Calculated properties

[ωB97M-V/SMD//B3LYP-D4 with 12 explicit outer waters] neutral complex [Ba(C6H6O7)(H2O)8] in water, bicapped square antiprismatic, singlet, ligand bound by 1 alcohol OH and 1 carboxyl O, protonated at carboxyl O and coordinated alcohol O; ligand, in any protonation state: citrate: total IAO charge on the outer water molecules = -0.02 e
[ωB97M-V/SMD//B3LYP-D4 with 12 explicit outer waters] [Mn(C2H7NO)2(H2O)2]2+ in water, octahedral, sextet, ligand bound by 2 alcohol OH and 2 amine N, protonated at coordinated alcohol O ×2; ligand, in any protonation state: ethanolamine: total IAO charge on the outer water molecules = 0.42 e
[ωB97M-V/SMD//B3LYP-D4 with 12 explicit outer waters] aqueous [Mn(SO4)(OH)(H2O)4]⁻, octahedral, sextet, ligand bound by 1 sulfuryl O; ligand, in any protonation state: sulfate: total IAO charge on the outer water molecules = -0.26 e